Q: What does r²SCAN give for the (0 0 1) Zn₂MnSr₂As₂O₂ surface (space group No. 139)?
A: The γ_surf is 0.88 J m⁻².

Task: estimate the r²SCAN result for Ge₂Te₃ (space group No. 162).
Answer: bulk modulus 23 GPa